Calculated properties

[r²SCAN, with independent particles] Pd19Pt2Au6O30 (Immm): extinction coefficient κ of the film at a wavelength of 193 nm = 1.53, n (film, λ = 193 nm) = 2.01
[r²SCAN+rVV10 with the gap of HSE06, with independent particles] HgIn2Se3Br2 (C2): extinction coefficient κ of the film at a wavelength of 193 nm = 1.38, n (film, λ = 193 nm) = 2.29
[r²SCAN, with independent particles] Cu2SnS4 (No. 166): extinction coefficient κ of the film at a wavelength of 193 nm = 1.79, n (film, λ = 193 nm) = 2.14
[r²SCAN with the gap of HSE06, with independent particles] Ca6Pd3PtO12 (No. 2): extinction coefficient κ of the film at a wavelength of 193 nm = 1.07, n (film, λ = 193 nm) = 2.50